DFT results

TM predicts that P substituting for O (3-fold site) in Hf3TiO8 in P-43m (1 in 16) has a total spin magnetic moment of the cell of 1 μB and a highest spin moment of any atom of 0.275 μB. PET-OMAD-S (machine-learned potential) gives a neutral carbon vacancy defect in Y2Sc2CSb2 in I4/mmm (35-atom cell, from the pure elements) a formation enthalpy of 1.84 eV.